First-principles data

the Ba-Na-Ta-Ir compound Ba3NaTa4Ir4 in I4mm was studied in PET-MAD-S 1.6 (machine-learned potential), where its lowest zone-center optical phonon frequency (negative if imaginary) equals 55.08 cm⁻¹.

Within r2SCAN+D3(BJ), Cl in Cmce is found to have a lowest zone-center optical phonon frequency (negative if imaginary) of 47.64 cm⁻¹.

C3H6N8O in P21/c (at 4 GPa) was studied in rVV10, where its lowest zone-center optical phonon frequency (negative if imaginary) equals 68.03 cm⁻¹.

C6H12N2S4 in P-1 (at 2 GPa) was studied in r2SCAN+D3(BJ), where its lowest zone-center optical phonon frequency (negative if imaginary) equals 84.08 cm⁻¹.